| compound | space group | method | result |
|---|---|---|---|
| TiGe | P213 | r2SCAN-L | near-Fermi-level density of states (DOS, window half-width ≈ 0.2 eV) 0.961 states/eV per atom |
| CaLaSi2 | Amm2 | LDA | near-Fermi-level density of states (DOS, window half-width ≈ 0.2 eV) 0.601 states/eV per atom; mean Fermi speed 3.166 10⁵ m/s |